r2SCAN run on cubic boron monoarsenide (F-43m, No. 216), complex of Be substituting for B and interstitial H, charge 0, Cs symmetry, local vibrational mode: the highest of 5, mainly a stretch of Be-H finished: single-mode anharmonic fundamental ν01 = 1809 1/cm, anharmonic first-overtone frequency = 3558 1/cm, anharmonic fundamental wavenumber with deuterium substituted for hydrogen = 1340 1/cm, anharmonic H/D frequency ratio = 1.351, relative anharmonic shift from the harmonic wavenumber = -3.2 %